{"compound": "CrTaF6(112) surface", "space_group": "#139", "system": "top layer a half layer of F, then F, from the bulk band edges", "method": "r2SCAN", "electron affinity χ [eV]": 3.55}
{"compound": "Cu2(AsO4)Cl(100) surface", "space_group": "#11", "system": "top layer a half layer of Cu, then Cl, from the bulk band edges", "method": "r2SCAN", "electron affinity χ [eV]": 5.76}